CoPtNi2 (P4/mmm) by SevenNet-0 (machine-learned potential) -> ΔHf -0.04 eV/atom
La-Rh-Pt-Sn compound La3Rh2PtSn3 (P-62m, hexagonal) by vdW-DF2 (remark: doubtful: it includes the strain energy of another functional's geometry) -> ΔHf -0.80 eV/atom